Within r²SCAN, Al₂Fe₄Mn₂C (P4/mmm) is found to have a colour CIELAB (L*) of 78, a colour CIELAB (a*) of 1, a colour CIELAB (b*) of 6 and a colour CIELAB (C*) of 7. Within HSE, IrMgNaH₆ (P-43m) is found to have a theoretical band gap of 4.83 eV.